Q: What does RPBE//rev-vdW-DF2 give for C2H5* on F-precovered Rh(111), 9.9 F nm⁻² (1.01 nm² of surface per periodic cell) (remark: the same calculation in rev-vdW-DF2 missed its lab check on clean surfaces)?
A: The formation energy w.r.t. CH4(g) + H2(g) is 2.08 eV and the change in adsorption energy relative to the clean surface (positive = weaker binding) is 0.34 eV.

Q: What does r²SCAN give for a near-interface H_i at the Al0.25Ga0.75N(0001)/Al2O3 interface (0.9 Å into the Al0.25Ga0.75N from interface 2, the N face, (000-1), of Al0.25Ga0.75N against Al2O3, bonded to 1 N at charge +1, bonded to 2 Al at charge -1, Fermi level at the VBM of Al0.25Ga0.75N, against H2 molecules) (remark: one site in one model; not checked against measurements)?
A: The defect formation energy E_f for q = +1 is -1.58 eV.

Task: estimate the optB88-vdW//rev-vdW-DF2 result for SiHI2 adsorbed on the F-precovered (14.5 nm⁻²), Si-terminated (112) surface of tetragonal MoSi2 (1.24 nm² of surface per periodic cell) (remark: the same calculation in rev-vdW-DF2 missed its lab check on clean surfaces; the surface itself rearranges; the layer rearranges into a higher form than its reference, and a lower one may exist; an adsorbed state may be short-lived; the layer has a lower arrangement that the search missed; may include a further rebuilding of the surface).
Answer: formation energy w.r.t. HI(g) + SiH4(g) + H2(g) -1.82 eV and change in adsorption energy relative to the clean surface (positive = weaker binding) 0.95 eV

Task: estimate the r²SCAN result for O interstitial near the amorphous Al2O3/amorphous InGaZnO4 interface (host a-Al2O3, depth from interface 2: 0.9 Å, bonded neighbors: 2 O at q = +2, 3 Al at q = -2, Fermi level: VBM of a-InGaZnO4, reservoir: O2 molecules) (remark: one site in one model; not checked against measurements).
Answer: defect formation energy E_f for q = -1 2.38 eV and defect formation energy E_f for q = -2 3.45 eV

Q: What does HSE06 (relaxed in HSE06) give for interstitial O in non-crystalline Ga-Zn oxide of metal ratio Ga:Zn = 2:1 (at a site where it rests at charge 0 as a peroxide ion, with O bonded to Ga at 1.96 Å, Zn at 2.02 Å, and O bonded to Zn at 1.98 Å, Ga at 1.98 Å, Fermi level at the conduction band minimum, against ½O2) (remark: a learned potential made the glass; not checked against measurements, and a related check on crystals missed; one site in one model; includes a lasting rearrangement of the glass)?
A: The E^f (q = -1) is -0.13 eV and the E^f (q = -2) is -2.22 eV.

Task: estimate the rev-vdW-DF2 result for cyclo[CCCHCHCH]* on Si/Ti-terminated Ti5Si3(0001) (remark: this method missed its lab check; the program warned about an electronic state).
Answer: formation energy w.r.t. CH4(g) + H2(g) 3.87 eV

Q: What does optB88-vdW//rev-vdW-DF2 give for CH2OH/Ru(0001) precovered with p-cymene at a density of 0.6 nm⁻² (1.59 nm² cell, cymene: p-cymene) (remark: the same calculation in rev-vdW-DF2 missed its lab check on clean surfaces)?
A: The formation energy w.r.t. CH4(g) + H2O(g) + H2(g) is 0.85 eV.

Task: estimate the HSE06 (relaxed in HSE06) result for interstitial O in non-crystalline In-Ga oxide of metal ratio In:Ga = 3:1 (where, in charge state 0, a peroxide bond joins an O bound to Ga (2.07 Å) and In (2.25, 2.61 Å) with an O bound to In (2.05, 2.19 Å), EF at the conduction band bottom, referenced to half the energy of O2) (remark: a learned potential made the glass; not checked against measurements, and a related check on crystals missed; one site in one model; includes a lasting rearrangement of the glass).
Answer: E^f (q = -2) -0.15 eV

Task: estimate the optB88-vdW//rev-vdW-DF2 result for SiHCl2 adsorbed on the Si-terminated (112) surface of tetragonal WSi2 precovered with Si at 14.5 nm⁻² (1.24 nm² of surface per periodic cell) (remark: the same calculation in rev-vdW-DF2 missed its lab check on clean surfaces; an adsorbed state may be short-lived; the search may have missed a lower arrangement of the layer).
Answer: formation energy w.r.t. HCl(g) + SiH4(g) + H2(g) -2.79 eV and change in adsorption energy relative to the clean surface (positive = weaker binding) -0.03 eV

Task: estimate the r2SCAN+rVV10//rev-vdW-DF2 result for CHCC* on Al-terminated D0₂₃ (tI16) ZrAl3(110) (remark: the same calculation in rev-vdW-DF2 missed its lab check).
Answer: formation energy w.r.t. CH4(g) + H2(g) 4.75 eV

Task: estimate the optB88-vdW//rev-vdW-DF2 result for O atom adsorbed on Ir(211) at a F precoverage of 12.8 nm⁻² (1.09 nm² of surface per periodic cell) (remark: the same calculation in rev-vdW-DF2 missed its lab check on clean surfaces; the layer rearranges into a higher form than its reference, and a lower one may exist).
Answer: formation energy w.r.t. H2O(g) + H2(g) 1.04 eV and change in adsorption energy relative to the clean surface (positive = weaker binding) 1.30 eV

Task: estimate the r2SCAN+rVV10//rev-vdW-DF2 result for O adsorbed as a single atom on IrAl(110) with Al/Ir termination and 11.7 Al per nm² preadsorbed (1.02 nm² of surface per periodic cell) (remark: the same calculation in rev-vdW-DF2 missed its lab check on clean surfaces).
Answer: formation energy w.r.t. H2O(g) + H2(g) -2.08 eV and change in adsorption energy relative to the clean surface (positive = weaker binding) -1.72 eV

Q: What does HISS give for an O vacancy in amorphous In-W-Zn oxide (In:W:Zn = 3:1:2) (mean over sites, Fermi level at the conduction band minimum, against ½O2) (remark: a learned potential made the glass; not checked against measurements; single trapped electrons weren't searched, and may be lower in hybrids)?
A: The E^f (q = +2) is 4.77 eV.

Q: What does RPBE//rev-vdW-DF2 give for CC(O)CHC(C)O adsorbed on the Al/Cu-terminated (001) surface of η2-CuAl, indexed with b < c < a (remark: the same calculation in rev-vdW-DF2 missed its lab check)?
A: The formation energy w.r.t. CH4(g) + H2O(g) + H2(g) is 8.95 eV.

Task: estimate the HISS result for N replacing O near the interface between an Al2O3 overlayer and GaN(0001) (4.6 Å into the amorphous Al2O3 from interface 2, the N face, (000-1), of GaN against Al2O3, at a site bonded to 3 Al, Fermi level at the VBM of GaN, against N2 molecules and O2 molecules) (remark: one site in one model; not checked against measurements).
Answer: defect formation energy E_f for q = +1 3.69 eV, defect formation energy E_f for q = 0 5.15 eV and defect formation energy E_f for q = -1 7.38 eV

Q: What does RPBE//rev-vdW-DF2 give for Rh(C2H4)2 on Al/Rh-terminated RhAl(110) with 11.9 preadsorbed Al atoms/nm² (1.01 nm² of surface per periodic cell) (remark: the same calculation in rev-vdW-DF2 missed its lab check on clean surfaces)?
A: The formation energy w.r.t. Rh(s) + CH4(g) + H2(g) is 3.19 eV and the change in adsorption energy relative to the clean surface (positive = weaker binding) is -1.13 eV.

Q: What does r²SCAN give for a near-interfacial C atom occupying one Si site in a stack of SiO2 on the polar planes of 4H-SiC (1.3 Å into the amorphous SiO2 from interface 1, the Si face, (0001), of 4H-SiC against SiO2, at a site bonded to 4 O, Fermi level at the VBM of 4H-SiC, against graphite and Si) (remark: one site in one model; not checked against measurements)?
A: The defect formation energy E_f for q = 0 is 6.37 eV.

Task: estimate the r²SCAN result for N_O near the SiO2/GaN heterointerface on the polar faces (1.2 Å into the amorphous SiO2 from interface 2, the N face, (000-1), of GaN against SiO2, at a site bonded to 2 Si, Fermi level at the VBM of GaN, against N2 molecules and O2 molecules) (remark: one site in one model; includes a wider rearrangement of the stack; not converged with the cell's size; not checked against measurements).
Answer: defect formation energy E_f for q = +2 2.33 eV and defect formation energy E_f for q = +1 2.34 eV

Q: What does r2SCAN+rVV10//rev-vdW-DF2 give for additional H adatom on Al/Ni-terminated NiAl(110) already covered with 11.0 H per nm² (1.64 nm² of surface per periodic cell) (remark: the same calculation in rev-vdW-DF2 missed its lab check on clean surfaces)?
A: The formation energy E_f with respect to gaseous H2 is -0.09 eV.

Task: estimate the r²SCAN result for oxygen vacancy near the GeO2/Ge(111) interface (4.7 Å into a-GeO2 from interface 1, 2 Ge neighbors, EF = E_VBM(Ge), O2 molecule reference) (remark: one site in one model; not checked against measurements).
Answer: defect formation energy E_f for q = +2 5.28 eV, defect formation energy E_f for q = +1 4.87 eV and defect formation energy E_f for q = 0 3.10 eV

Q: What does r2SCAN+rVV10//rev-vdW-DF2 give for CHOH on CH2CHCHCH2-precovered Mo(110) (1.8 CH2CHCHCH2/nm²) (1.12 nm² of surface per periodic cell) (remark: the same calculation in rev-vdW-DF2 missed its lab check on clean surfaces; the layer has a lower arrangement that the search missed)?
A: The formation energy w.r.t. CH4(g) + H2O(g) + H2(g) is 1.10 eV.

Task: estimate the rev-vdW-DF2 result for SiF2CH3 adsorbed on the TiSi2 (131) facet terminated by silicon and titanium (C54 structure, a axis shortest, c axis longest) (remark: this method missed its lab check).
Answer: formation energy (gas-phase reference states: CH4, SiH4, HF, H2) -3.69 eV

Q: What does r²SCAN give for interstitial H near the Si3N4/Al0.25Ga0.75N interfaces on both polar faces (2.0 Å into the amorphous Si3N4 from interface 2, the N face, (000-1), of Al0.25Ga0.75N against Si3N4, bonded to 1 N at charge +1, bonded to 1 N at charge -1, Fermi level at the VBM of Al0.25Ga0.75N, against H2 molecules) (remark: one site in one model; the defect moves or rebonds away from this site; not checked against measurements)?
A: The defect formation energy E_f for q = +1 is -2.95 eV.

Q: What does HSE give for Ge on Hf's site near the interface of amorphous HfO2 on amorphous SiO2 (0.1 Å into the amorphous HfO2 from interface 2, at a site bonded to 7 O, Fermi level at the VBM of amorphous HfO2, against Ge and hcp Hf) (remark: one site in one model; includes a wider rearrangement of the stack; not converged with the cell's size; a hybrid's energy for a metal is a doubtful reference; not checked against measurements)?
A: The defect formation energy E_f for q = -2 is 12.65 eV.